Compound	Symmetry	Case	Theory	Remark	Result
Ga2Al2NSb3	Cm	-	hybrid DFT (HSE06)	-	average DOS within approximately ±0.2 eV of the Fermi level 0.099 states/eV per atom
Y2CoMnCSi2	Cm	-	DFT (PBEsol)	-	average DOS within approximately ±0.2 eV of the Fermi level 0.484 states/eV per atom
TiSnSSe3	Cm, no. 8	biaxially strained by +2% in the (100) plane, cell otherwise fixed	DFT (r2SCAN)	-	average DOS within approximately ±0.2 eV of the Fermi level 0.239 states/eV per atom
HfMn2As2	I4/mmm	-0.5% biaxial strain in the (110) plane	DFT (PBEsol)	-	average DOS within approximately ±0.2 eV of the Fermi level 0.790 states/eV per atom; E(ε) − E(0) 0.535 meV/atom; half-trace of the in-plane stress tensor (compression negative) -1.243 GPa
CaSb2RuO6	R3	-	DFT (r2SCAN)	-	average DOS within approximately ±0.2 eV of the Fermi level 0.209 states/eV per atom; near-EF spin polarization -99.97 %; largest on-site spin moment 1.426 Bohr magnetons
Ta3PdAu2	P4/mmm, no. 123	in the Ta3PdPt2 lattice	hybrid DFT (HSE06)	-	average DOS within approximately ±0.2 eV of the Fermi level 0.473 states/eV per atom
Cr2W5	C2/m, no. 12	+1.2% (010) biaxial strain	DFT (PBEsol)	-	average DOS within approximately ±0.2 eV of the Fermi level 0.544 states/eV per atom; E(ε) − E(0) 7.189 meV/atom; half-trace of the in-plane stress tensor (compression negative) 6.772 GPa
L12 Pt3Ag	-	+0.5% uniaxial strain parallel to [110]	WC	doubtful	average DOS within approximately ±0.2 eV of the Fermi level 0.948 states/eV per atom